Task: estimate the DFT-PBEsol result for SrAl2TiO6 (P4/mmm) (remark: doubtful: it includes the strain energy of another functional's geometry).
Answer: formation energy -2.67 eV per atom

Task: estimate the DFT-PBE result for trigonal AlCo₃ (P-3m1).
Answer: formation energy -0.07 eV per atom

Q: What does PBE+D3(BJ) give for beta′-ZnCu (remark: doubtful: it includes the strain energy of another functional's geometry)?
A: The formation energy is -0.10 eV per atom.
In the lab, it shows a formation enthalpy of -23.45 kJ/mol (β′, 298 K).

Task: estimate the DFT-PBE result for tetragonal Hf₂LaKO₆ (P4/mmm) (remark: doubtful: it includes the strain energy of another functional's geometry).
Answer: formation energy -3.33 eV per atom